Simulation summary

zinc-blende Si₀.₅Ge₀.₅ in F4̄3m, #216, Oᵢ-Hᵢ, an ordered alloy, charge -1, Cs symmetry, atom: the defect's O, with 1 Si and 1 Ge as neighbours / r²SCAN / bond angle θ(Si-O-Ge) 121 °